HSE06 predicts that a near-interfacial H_i defect in a heterostructure of HfO2/SiO2 on Si0.75Ge0.25(001) epitaxially strained to Si (0.5 Å into the Si0.75Ge0.25 from interface 4, the lower (001) face of Si0.75Ge0.25 against SiO2, bonded to 1 Si at charge +1, bonded to 1 Si at charge -1) (remark: one site in one model) has a net spin magnetic moment in charge state 0 of 1 Bohr magnetons, a closest-neighbor bond length of the H atom, to Si, charge state 0 of 1.504 Å, an IAO atomic charge of H for the defect in charge state 0 of -0.16 e and a highest Hirshfeld atomic spin density, on Si, q = 0 of 0.39 Bohr magnetons.
HSE06 on r2SCAN geometries predicts that an O atom (bonded to 3 Ga; to 1 In and 2 Ga without the defect; 2.89 Å from the defect) at interstitial H (charge -1; as H on metal; nearest metals In at 1.8 Å, Zn at 2.0 Å, Ga at 2.9 Å, Ga at 3.0 Å and Ga at 3.2 Å) in amorphous InGaZnO4 (a-InGaZnO4) (remark: such values missed their lab check; a learned potential made the glass; usually not the lowest form at this charge; includes a lasting rearrangement of the glass) has a ¹⁷O quadrupole coupling constant (C_Q) of 5.42 MHz.